Simulation summary

compound & symmetry & system & functional & remark & result \\
\hline
Ti$_3$SiC$_2$ (titanium silicon carbide) & P6$_3$/mmc, no. 194 & $\mathrm{Ge_{i}}$ migration & r2SCAN & not checked against measurements & activation energy for migration within the (001) plane 0.56 eV; upper bound on the barrier to 3D long-range migration, E$_m$ 9.66 eV; highest saddle-point energy along the Ge diffusion path relative to bulk Ge 1.58 eV \\
defect complex of C_O and H near the interface of amorphous SiO$_2$ on amorphous InGaZnO$_4$ & - & 1.7 Å into the a-InGaZnO$_4$ from interface 1 & HSE06 & one site in one model; the passivant doesn't stay bonded at the defect & net spin moment of the cell at charge +3 0.00 μ_B \\
amorphous indium zinc oxide with an atomic In:Zn ratio of 5:1 & - & In atom (bonded to 5 O; 3.31 Å from the defect) at interstitial H (charge +1; as a hydroxyl; nearest metals In at 2.6 Å, In at 2.8 Å, In at 2.9 Å, In at 2.9 Å and In at 3.1 Å) & r2SCAN & such values missed their lab check, which had only other elements; a learned potential made the glass & ¹¹⁵In quadrupolar coupling constant C_Q 100 MHz; EFG tensor asymmetry 0.47 \\
breakup of surface-bound H$_2$ into 2 adsorbed H on NiAl(100) terminated by Al & - & - & rev-vdW-DF2 & - & H–H separation in the transition state of the bond undergoing scission 0.83 angstrom; absolute value of the transition-state imaginary frequency, frozen slab 191 cm^-1; net Bader charge of the adsorbate at the transition state -0.27 e; ZPE difference between transition state and initial state 0.00 eV \\
In dangling bond (back-bonded to two P and one O) near the Al$_2$O$_3$/In-terminated InP(001) interface & - & 0.4 Å into the InP from interface 2, the lower cation-terminated (001) face of InP against Al2O3, total charge +1, reaction: In-H → bare In + H in a nearby bond & HISS & one path at one site in one model; the atom ends bonded to another, not bare; the bonds that change differ from those named; the products have a lower arrangement; not checked against measurements & final-state energy vs. neutral passivated site plus a hole at E$_V$ of InP -0.40 eV \\
gaseous V(NH2)3 & - & name: triamidovanadium & G0W0@ωB97X-D3(BJ)//ωB97X-D3(BJ) & not checked against measurements & electron binding energy of occupied level 1, numbered downward from the highest with degenerate levels taken together 7.9 eV; electron binding energy of occupied level 2, numbered downward from the highest with degenerate levels taken together 8.0 eV; electron binding energy of occupied level 3, numbered downward from the highest with degenerate levels taken together 9.0 eV; electron binding energy of occupied level 4, numbered downward from the highest with degenerate levels taken together 9.1 eV; electron binding energy of occupied level 5, numbered downward from the highest with degenerate levels taken together 9.4 eV; electron binding energy of occupied level 6, numbered downward from the highest with degenerate levels taken together 9.7 eV \\
amorphous indium gallium oxide with an atomic In:Ga ratio of 3:1 & - & O atom (bonded to 3 In at 2.00 to 2.22 Å), pristine, quenched model 5 & LAK on r2SCAN geometries & such values missed their lab check; a learned potential made the glass & C_Q(¹⁷O) 4.62 MHz \\
Hf & P63/mmc & interstitial Ni & r2SCAN & - & Ni site moment, m(Ni) 0 μ_B; trace of the relaxation volume tensor 15.8 Å³; closest Ni-Hf contact 2.35 angstrom \\
slab model of the orthorhombic Pca21 ZrO$_2$ (100) surface (free-standing, 6 cation layers) & - & polar axis c, 1 by 2 supercell, bare, Ce_Zr doping at 1 per 51 Å² cell, dopants in the subsurface cation layer & LDA on r2SCAN+rVV10 geometries & not checked against measurements & Ce solution energy with fluorite CeO$_2$ as the Ce source and monoclinic ZrO$_2$ as the sink 0.429 eV per Ce; vacuum-level offset of the doped film minus that of the undoped film (dopant-side face relative to the opposite face) -0.05 eV \\
Zn$_4$SeS$_3$ & P$\bar{4}$3m, no. 215 & Hf atom occupying a Zn lattice site, atomically ordered alloy & DD-RSH-CAM & - & 0–0 transition energy for hole capture starting from charge state +1 2.38 eV; Franck–Condon shift for hole capture at charge +1 0.37 eV; mean phonon energy E$_{ph}$ for capture of a hole by the +1 charge state 35 meV; lower bound on the HR factor for hole capture at charge +1 10.6; classical nonradiative hole-trapping barrier (defect charge +1 before capture) 2.73 eV; PL peak position for radiative hole capture by the +1 charge state 2.01 eV \\
the reaction cyclo[CCCH2CH2CCCH2CH]* + O* → cyclo[CCCH2CH2CCCHCH]* + OH* on Ir(100) & - & - & r2SCAN+rVV10//rev-vdW-DF2 & not checked against measurements & reaction energy with each species adsorbed separately -0.28 eV \\
intermediate in the gas-phase exchange of ligands between RuHCl(CO)$_3$ and AlH$_3$ to give RuH$_2$(CO)$_3$ and AlH$_2$Cl & - & singlet, with both the reactant and the product bonds & ωB97X-D3(BJ) & - & Ru–Cl distance (bond broken in the reaction) 2.53 angstrom; Ru–Cl Mayer BO (bond cleaved in the reaction) 0.48; Al–H distance (bond broken in the reaction) 1.81 angstrom; Al–H Mayer BO (bond cleaved in the reaction) 0.35; Ru-H internuclear distance for the bond formed in going from reactants to products 1.69 angstrom; Mayer bond order (MBO) of the Ru–H bond created during the reaction 0.54 \\
otherwise saturated H/Si(001)-(2×1) surface & - & reaction F* + H* → HF(g) (recombinative desorption) at facing atoms of two dimer rows (Si-F and Ge-H), 2.36 nm² surface cell & HSE06-D3(BJ)//r2SCAN+rVV10 & r2SCAN+rVV10 missed its lab check on barriers; a state with two lone dangling bonds may have a lower, spin-polarized form & E$_a$ 2.98 eV; E(TS) − E(adsorbed products) 0.18 eV; largest energy rise from any state to any later state along the reaction coordinate, including product desorption 2.98 eV \\
H$_2$ adsorbed at the bare (0001) face of β-Si$_3$N$_4$ & - & coverage 0.67 per nm², reacted: split into H (on N) and H (on Si), 1 H-H bond opened & RPBE-D3//r2SCAN+rVV10 & not checked against measurements; the surface is metastable, as it has a lower form & reactive adsorption energy from the gas (negative if exothermic) -2.01 eV \\
O-vacancy complex with 2 N in place of 2 neighboring O, near the interface between amorphous Al$_2$O$_3$ and the amorphous SiO$_2$ beneath it & - & 1.2 Å into the a-Al$_2$O$_3$ from interface 1 & HSE06 & one site in one model; a metastable level; includes a wider rearrangement of the stack; an unsure charge correction; this method missed its lab check & ε(-3/-4) − E$_{VBM}$, a-Al$_2$O$_3$ 2.54 eV \\
non-crystalline In–Ga–Zn oxide with [In]:[Ga]:[Zn] = 1:1:4 & - & In atom (bonded to 6 O; to 5 O without the defect; 3.49 Å from the defect) at interstitial H (charge -1; as a hydroxyl; nearest metals Zn at 2.3 Å, Zn at 2.5 Å, Zn at 2.5 Å, Zn at 2.6 Å and Zn at 2.9 Å) & LAK on r2SCAN geometries & such values missed their lab check, which had only other elements; a learned potential made the glass; metals trap two of the electrons, and in HSE06 such forms are almost never as stable as charge +1; includes a lasting rearrangement of the glass & ¹¹⁵In quadrupolar coupling constant C_Q 79 MHz \\